Rb2CaUS4 [P2/m]
functional: r2SCAN+rVV10
density: 4.31 g/cm³

Ge₂VSe₄ [R3̄m]
functional: r2SCAN+rVV10
density: 5.52 g/cm³

Sr3BiO6 [R-3]
functional: r²SCAN
density: 5.73 g/cm³

La-Co-Pb compound La₅CoPb₃ [P6₃/mcm]
functional: r²SCAN
density: 7.88 g/cm³

Ni-Au compound NiAu₂ [I4/mmm]
functional: r²SCAN
density: 16.4 g/cm³

Sr-Ag-Bi compound SrAgBi₂ [P4/nmm]
functional: r2SCAN+rVV10
density: 8.77 g/cm³

bismuth manganese selenide BiMnSe₃ [P2₁/m]
functional: r2SCAN+rVV10
remark: elastically unstable
density: 6.58 g/cm³

cesium potassium neptunium fluoride Cs₂KNpF₆ [R3̄m]
functional: r²SCAN
density: 4.78 g/cm³

MgV₃(SO₄)₆ [P1]
functional: r2SCAN+U
density: 2.86 g/cm³

IrOF₂ [Pca2₁]
functional: r2SCAN+rVV10
remark: elastically unstable
density: 9.09 g/cm³

manganolangbeinite (K₂Mn₂(SO₄)₃)
functional: r2SCAN+U
density: 3.03 g/cm³
experimental value: density 3.017 g/cm³ (langbeinite type, 289 K, flotation)

barium calcium tantalum nitride BaCaTaN₃ [Cmcm]
functional: r²SCAN
density: 6.68 g/cm³